TiCo₂Al₅ (I4/mmm), Ni_Co defect, substitution level 1/8 by DFT (PBEsol) -> DOS near EF (about ±0.4 eV) 0.485 states/eV per atom
Co2PtNi2Al3 (Cmmm), neutral Co vacancy, 32-atom cell by mBEEF -> DOS near EF (about ±0.4 eV) 0.517 states/eV per atom, spin polarization near EF -25.73 %, M_tot per cell 9.563 Bohr magnetons, largest atomic spin magnetic moment 1.328 Bohr magnetons
CoAl₇ (P2/m) by DFT-LDA -> DOS near EF (about ±0.4 eV) 0.467 states/eV per atom
Zr₅CoPb₃ (P6₃/mcm), Cu_Co defect, substitution level 1/4 by OFR2 -> DOS near EF (about ±0.4 eV) 0.873 states/eV per atom
NbW₂MoTe₈ (Pmm2) by SCAN (remark: doubtful: the average over energy may be far from the value at the Fermi level itself, and can even change the other way) -> DOS near EF (about ±0.4 eV) 0.341 states/eV per atom
Zr₆RuBi₂ (P31m), Ta_Zr defect (13-fold site), substitution level 1/18 by DFT (PBEsol) -> DOS near EF (about ±0.4 eV) 0.894 states/eV per atom
LaCu₇O₁₂ (Im3̄), Zn_Cu defect (6-fold site), substitution level 1/14 by optPBE-vdW -> DOS near EF (about ±0.4 eV) 0.428 states/eV per atom
W₃Ni₂N (P4₁32), V_W⁰ defect, 24-site supercell by hybrid DFT (HSE06) -> DOS near EF (about ±0.4 eV) 0.481 states/eV per atom
BaSr₄Zn (P4/mmm), Ga_Zn defect, substitution level 1/4 by DFT (PBEsol) -> DOS near EF (about ±0.4 eV) 1.207 states/eV per atom
Nb₂WB₆ (R3̄m) by DFT (PBEsol) -> DOS near EF (about ±0.4 eV) 0.385 states/eV per atom, enthalpy of mixing ΔH_mix from the P6/mmm end members NbB₂ and WB₂ -6.358 meV per atom
Ba₂PdAg₃Sb₄ (P4̄m2), Agᵢ⁰ defect, 30-site supercell by hybrid DFT (HSE06) (remark: doubtful) -> DOS near EF (about ±0.4 eV) 0.305 states/eV per atom
Co4Ni3Cu3 (P3m1) by v2-sregTM -> DOS near EF (about ±0.4 eV) 0.879 states/eV per atom, spin polarization near EF -62.82 %, largest atomic spin magnetic moment 1.760 Bohr magnetons
Ca₂Ag₄Al₅ (Fmmm), Zn_Al defect (site 3 of 3), substitution level 1/15 by SG4 -> DOS near EF (about ±0.4 eV) 0.323 states/eV per atom
Ta₂NbMoSe₈ (Imm2), V_Ta⁰ defect, 24-site supercell by r²SCAN+rVV10 -> DOS near EF (about ±0.4 eV) 0.463 states/eV per atom
Sc₄GeS₂ (P2₁/m), Pb_Ge defect, substitution level 1/4 by DFT (PBEsol) -> DOS near EF (about ±0.4 eV) 0.645 states/eV per atom
rhodplumsite (Rh₃Pb₂S₂), Sb_Pb defect (6-fold site), substitution level 1/8 by optB86b-vdW (remark: doubtful: the average over energy may be far from the value at the Fermi level itself, and can even change the other way) -> DOS near EF (about ±0.4 eV) 0.538 states/eV per atom
TaAu₄ (I4/mmm), Nb_Ta defect, substitution level 1/5 by HSE12s -> DOS near EF (about ±0.4 eV) 0.374 states/eV per atom
Ba2PtSi (Amm2), Sr substituting for Ba (next to 6 Ba, 3 Pt and 4 Si), 1 in 16 by hybrid DFT (HSE06) -> DOS near EF (about ±0.4 eV) 0.447 states/eV per atom
CaLaY2Ru (P4/mmm), neutral La vacancy, 30-atom cell by DFT (r2SCAN) -> DOS near EF (about ±0.4 eV) 0.902 states/eV per atom
YScPd2 (Fm-3m) by DFT (PBEsol) -> DOS near EF (about ±0.4 eV) 0.706 states/eV per atom
Ta₇GeCo₄ (Imma), long dopant–dopant distance by DFT (r2SCAN) (remark: doubtful: the average over energy may be far from the value at the Fermi level itself, and can even change the other way) -> DOS near EF (about ±0.4 eV) 0.852 states/eV per atom
Sr₂Cu₄Ga₃Sn (P4̄m2), Pd_Cu defect (site 3 of 3), 6.25% Pd doping by DFT (r2SCAN) -> DOS near EF (about ±0.4 eV) 0.425 states/eV per atom
ordered Mg₂IrGe₀.₅Si₀.₅ (P6̄m2), Bi_Ge defect, substitution level 1/4 by DFT (PBEsol) -> DOS near EF (about ±0.4 eV) 0.249 states/eV per atom
Y₆TaO₁₂ (R3̄) by HSE12s -> DOS near EF (about ±0.4 eV) 0.447 states/eV per atom